DFT results

Within GFN1-xTB (tight binding), Al2PAs in P3m1 (+2% biaxial strain in the (0001) plane) (remark: without LO-TO splitting) is found to have a highest zone-center phonon frequency of 380 cm-1.
Within PET-MAD-S 1.6 (machine-learned potential), BaHfSiCl in R3m (remark: without LO-TO splitting) is found to have a highest zone-center phonon frequency of 301 cm-1.
Within PBE, scandium aluminate perovskite in Pnma, #62 (remark: without LO-TO splitting) is found to have a highest zone-center phonon frequency of 691 cm-1.
ZnSnN2 (zinc tin nitride) in R3m, #160 (same cell size and shape as ZnGeN2) was studied in PBEsol (remark: without LO-TO splitting), where its highest zone-center phonon frequency equals 729 cm-1.